Simulation summary

Q: What does HSE06 give for LiCu5Nb2S8 [I-4m2]?
A: The calculated band gap is 2.6 eV.

Task: estimate the r2SCAN+rVV10 result for AsCs₄F₃ [Cmcm, orthorhombic].
Answer: bulk modulus 23 GPa

Task: estimate the r²SCAN result for a (101̄2)-oriented surface of Mg₃Sc₂Si₃ [P6₃/mcm, hexagonal] (slab: large).
Answer: adsorption energy of H by r2SCAN -0.57 eV, adsorption energy of N by r2SCAN -2.00 eV and adsorption energy of H less that of N by r2SCAN 1.42 eV

Task: estimate the r²SCAN result for CaYZn₁₇ [R3m, rhombohedral].
Answer: shear modulus 56 GPa and Young's modulus 138 GPa

Task: estimate the r²SCAN result for Be₄NiPd₃ [P4/mmm, tetragonal].
Answer: formation energy -0.5 eV per atom

Q: What does the study of doping limits (r2SCAN, against HSE06's band edges) give for Ag₂CdGeS₄ [Pna2₁, orthorhombic]?
A: The n-type doping limit below the conduction-band bottom is 0.39 eV, the p-type doping limit above the valence-band top is 0.40 eV and the higher doping limit is 0.40 eV.

Task: estimate the r²SCAN result for AlCo₂Fe₄Mn [Pmma, orthorhombic].
Answer: largest atomic moment 3.18 μB, magnetisation 0.00 T, size of the spin polarisation at Fermi level 0.00 % and lead of parallel spins over the best other order -14.7 meV per magnetic atom

Task: estimate the r²SCAN result for AgSn₃Sr [I4mm, tetragonal].
Answer: density 6.51 g/cm³, energy above competing phases 42 meV/atom, cohesive energy 3.22 eV/atom and states at Fermi level 0.26 per eV per atom

Task: estimate the PBEsol result for InZr [Cmcm, orthorhombic].
Answer: net magnetic moment 0.0 μB per atom

Task: estimate the HSE06 result for BeCu₂S₂Se₂Si [Pc, monoclinic] (carriers: holes).
Answer: hole mass in HSE06, in the lightest direction 0.32 mₑ, hole mass in HSE06, in the heaviest direction 1.53 mₑ, assured density-of-states mass of the holes in HSE06 0.83 mₑ, complexity factor of the holes in HSE06 1.4, assured complexity factor of the holes in HSE06 1.4 and least vertical distance from the holes' band to the next, near its edge, in HSE06 0.15 eV

Task: estimate the HSE06 result for As₃GeLiSi₂ [P6₃/m, hexagonal].
Answer: calculated least direct gap 1.99 eV

Task: estimate the r²SCAN result for a (112)-oriented surface of AlNd₂Ni₂ [Immm, orthorhombic] (treated as non-magnetic).
Answer: surface energy 1.1 J/m²

Q: What does derived from HSE06, and from the study of doping limits (r2SCAN, against HSE06's band edges) give for CdI₄InLi [Pnma, orthorhombic]?
A: The span between the two doping limits is 0.44 eV.

Task: estimate the r²SCAN result for Ba₂InO₆V [Fm3̄m, cubic].
Answer: net magnetic moment 0.0 μB per atom

Q: What does r²SCAN give for stillwellite-type BLaO₅Si [P3₁, trigonal]?
A: The formation energy is -3.2 eV per atom.

Q: What does r2SCAN+rVV10 give for Al₅CuS₈ [P4₃32, cubic] (treated as non-magnetic)?
A: The volume is 18 Å³ per atom.

Task: estimate the r²SCAN result for Ti2Ta3Hg2C4 [P-3m1].
Answer: volume 13 Å³ per atom

Task: estimate the r²SCAN result for K₁₂PdS₃₀Ti₁₁ [P1, triclinic].
Answer: electronic permittivity by r2SCAN 6.59

Task: estimate the r²SCAN result for As₄KLi₂Mn₄Rb [P4/nmm, tetragonal].
Answer: elongation of the equilibrium shape 1 and share of the equilibrium shape on its main form of face 82 %

Task: estimate the DD-r2SCANH with spin-orbit coupling result for CdPb₂S₃ [P3m1, trigonal].
Answer: calculated band gap 1.3 eV

Task: estimate the r²SCAN result for AgO₆Sb₂ [Imma, orthorhombic].
Answer: volume 15 Å³ per atom

Q: What does r²SCAN give for Mo₂O₄Zn [F4̄3m, cubic] (treated as non-magnetic)?
A: The formation energy is -1.8 eV per atom.

Q: What does the study of a defect (r2SCAN, against HSE06's band edges) give for hydrogen in an interstitial position (Hᵢ) in PdSeSi [Pca2₁, orthorhombic]?
A: The defect's formation energy in mid-gap, under the growth that favours it is 1.06 eV.

Task: estimate the r²SCAN result for Al₈CrO₄₈W₁₁ [P2, monoclinic].
Answer: net magnetic moment 0.0 μB per atom